Computed values

Q: What does r²SCAN, with faces that a learned potential relaxed and DFT didn't give for Ni3Pt2Sn4 (P3m1)?
A: The E_f (5 nm NP, from slabs relaxed by MLIP, not DFT) is -0.142 eV/atom.